Calculated properties

| Formula | Symmetry | Case | Theory | Remark | Theoretical band gap [eV] |
|---|---|---|---|---|---|
| Ca2NCl | P63/mmc | (11-20) surface, 9.0 Å film | HISS | - | 2.5 |
| monoclinic KCN | #9 | (010) facet, 10.9 Å slab | LDA | - | 5.0 |
| Pd5Au | C2/m | - | r2SCAN+SOC | - | 0.0 |
| KHgTlTe | F-43m | (110) surface, 5.7 Å film | HSE06 | doubtful: the cells may differ in a second way, such as a distortion that only some of them made, so their differences needn't come from the stated change | 1.8 |